{"compound": "Pd6Pb2B (111) surface", "space_group": "Fm-3m", "system": "slab: large", "method": "BEEF-vdW, on RPBE's structures", "ΔE_ads of H* (DFT, BEEF-vdW) [eV]": -0.15, "ΔE_ads of S* (DFT, BEEF-vdW) [eV]": -0.92, "BEEF-vdW adsorption energy of H relative to that of S [eV]": 0.77}
{"compound": "ZrRu4Ga3 (11-20) surface", "space_group": "R-3m", "method": "BEEF-vdW, on RPBE's structures", "ΔE_ads of H* (DFT, BEEF-vdW) [eV]": -0.52, "BEEF-vdW adsorption energy of CO [eV]": -1.98, "BEEF-vdW adsorption energy difference E_ads(H) − E_ads(CO) [eV]": 1.45}